DFT results

When adsorbed atomic O on the (110) surface of RuAl [Pm-3m] (unreconstructed, with the step along [1-11], on the vicinal (5 4 -1) surface with terraces 10.9 Å wide, one O per 10.3 Å of step, with O at the step, bonded to 1 Al of the terrace, 1 Al of the step's foot and 1 Ru of the terrace) is calculated with DFT-PBEsol (remark: not checked against measurements; on a coarse k-mesh; may be a saddle), the energy above its best site at the step is 0.71 eV.